Computed values

Task: estimate the DFT-r2SCAN result for cubic AlCrV6 [No. 200].
Answer: Re(ε) at 633 nm -6.6 and imaginary relative permittivity (2nk) at 633 nm 30

Q: What does DFT-r2SCAN give for hexagonal Cu4Sn2Zr3 [No. 189]?
A: The density of states at the Fermi energy is 0.44 per eV per atom.